Ba2ZnTeO6 in R-3m by an independent-particle absorption spectrum (r2SCAN+rVV10, shifted to HSE06's gap) => computed blueshift of the optical absorption onset from the electronic band gap 0.68 eV, birefringence Δn at 589 nm 0.004, index of refraction at 589 nm 1.98
Ga2SnSe3 in R3m, rhombohedral by an independent-particle absorption spectrum (r2SCAN+rVV10, shifted to HSE06's gap) => computed blueshift of the optical absorption onset from the electronic band gap 0.41 eV, birefringence Δn at 589 nm 0.103, index of refraction at 589 nm 3.05